formula & case & method & remark & valence band maximum relative to the vacuum above [eV] & conduction band minimum relative to the vacuum above [eV] \\
\hline
WS2/MoS2/WS2 van der Waals heterostructure with the bottom-to-top stacking sequence AbA/BcB/CbC & sites lettered from the bottom, anions in capitals, strained to a common lattice & DFT-LDA & not checked against measurements & -5.438 & -4.406 \\